{"compound": "AlTiTaO6", "space_group": "P42nm, no. 102", "system": "temperature: 300", "method": "Boltzmann equation in r2SCAN+U", "Tr(κph)/3 at 300 K from the phonon Boltzmann equation at the r2SCAN+U level [W/(m·K)]": 3.65, "r2SCAN+U BTE phonon thermal conductivity κph in the direction of poorest heat conduction at 300 K [W/(m·K)]": 3.63, "κ_lat anisotropy ratio (max/min) at 300 K from BTE calculations using r2SCAN with a Hubbard U correction": 1.01, "mean relative phonon linewidth at 300 K (BTE, r2SCAN+U) [%]": 4.65, "relative contribution of phonon coherences to the lattice thermal conductivity at 300 K (BTE, r2SCAN+U) [%]": 21.28}
{"compound": "Li2AgCu3O6", "space_group": "C2/m, no. 12", "system": "temperature: 300", "method": "Boltzmann equation in r2SCAN+U", "Tr(κph)/3 at 300 K from the phonon Boltzmann equation at the r2SCAN+U level [W/(m·K)]": 9.56, "smallest eigenvalue of the κ_lat tensor (r2SCAN+U, T = 300 K) [W/(m·K)]": 2.37, "maximum-to-minimum directional phonon thermal conductivity ratio at 300 K from r²SCAN+U": 9.8, "r2SCAN+U average phonon linewidth-to-frequency ratio at 300 K [%]": 3.9, "relative contribution of phonon coherences to the lattice thermal conductivity at 300 K (BTE, r2SCAN+U) [%]": 4.00}
{"compound": "Tl2Ni2(SO4)3", "space_group": "P213, no. 198", "system": "temperature: 300", "method": "Boltzmann equation in r2SCAN+U", "remark": "without scattering by spins", "Tr(κph)/3 at 300 K from the phonon Boltzmann equation at the r2SCAN+U level [W/(m·K)]": 0.83, "r2SCAN+U BTE phonon thermal conductivity κph in the direction of poorest heat conduction at 300 K [W/(m·K)]": 0.83, "κ_lat anisotropy ratio (max/min) at 300 K from BTE calculations using r2SCAN with a Hubbard U correction": 1.00}
{"compound": "LiCuO2", "space_group": "C2/m", "system": "temperature: 300", "method": "Boltzmann equation in r2SCAN+U", "Tr(κph)/3 at 300 K from the phonon Boltzmann equation at the r2SCAN+U level [W/(m·K)]": 16.01, "smallest eigenvalue of the κ_lat tensor (r2SCAN+U, T = 300 K) [W/(m·K)]": 5.86, "maximum-to-minimum directional phonon thermal conductivity ratio at 300 K from r²SCAN+U": 5.9, "r2SCAN+U average phonon linewidth-to-frequency ratio at 300 K [%]": 3.5, "relative contribution of phonon coherences to the lattice thermal conductivity at 300 K (BTE, r2SCAN+U) [%]": 1.95}
{"compound": "Cd2NiO4", "space_group": "P4122, no. 91", "system": "temperature: 300, grain: 20", "method": "Boltzmann equation in r2SCAN+U", "Tr(κph)/3 at 300 K from the phonon Boltzmann equation at the r2SCAN+U level [W/(m·K)]": 4.05, "r2SCAN+U BTE phonon thermal conductivity κph in the direction of poorest heat conduction at 300 K [W/(m·K)]": 3.97, "κ_lat anisotropy ratio (max/min) at 300 K from BTE calculations using r2SCAN with a Hubbard U correction": 1.06, "mean relative phonon linewidth at 300 K (BTE, r2SCAN+U) [%]": 2.05, "relative contribution of phonon coherences to the lattice thermal conductivity at 300 K (BTE, r2SCAN+U) [%]": 8.15, "mean phonon thermal conductivity κph at 300 K and 20 nm grain size from the Boltzmann transport equation with r2SCAN+U force constants [W/(m·K)]": 1.52}
{"compound": "Mn2TiO6", "space_group": "P42/mnm, no. 136", "system": "temperature: 300", "method": "Boltzmann equation in r2SCAN+U", "remark": "without scattering by spins", "Tr(κph)/3 at 300 K from the phonon Boltzmann equation at the r2SCAN+U level [W/(m·K)]": 25.29, "r2SCAN+U BTE phonon thermal conductivity κph in the direction of poorest heat conduction at 300 K [W/(m·K)]": 21.20, "κ_lat anisotropy ratio (max/min) at 300 K from BTE calculations using r2SCAN with a Hubbard U correction": 1.58}
{"compound": "Mg6VO7", "space_group": "R-3", "system": "temperature: 300, grain: 20", "method": "Boltzmann equation in r2SCAN+U", "remark": "without scattering by spins", "Tr(κph)/3 at 300 K from the phonon Boltzmann equation at the r2SCAN+U level [W/(m·K)]": 27.31, "r2SCAN+U BTE phonon thermal conductivity κph in the direction of poorest heat conduction at 300 K [W/(m·K)]": 27.28, "κ_lat anisotropy ratio (max/min) at 300 K from BTE calculations using r2SCAN with a Hubbard U correction": 1.00, "mean phonon thermal conductivity κph at 300 K and 20 nm grain size calculated using r2SCAN with a Hubbard U correction [W/(m·K)]": 10.0}
{"compound": "ZnNi3O2(SeO3)2", "space_group": "R-3m, no. 166", "system": "temperature: 300", "method": "Boltzmann equation in r2SCAN+U", "remark": "without scattering by spins", "Tr(κph)/3 at 300 K from the phonon Boltzmann equation at the r2SCAN+U level [W/(m·K)]": 7.41, "smallest eigenvalue of the κ_lat tensor (r2SCAN+U, T = 300 K) [W/(m·K)]": 5.69, "maximum-to-minimum directional phonon thermal conductivity ratio at 300 K from r²SCAN+U": 1.5}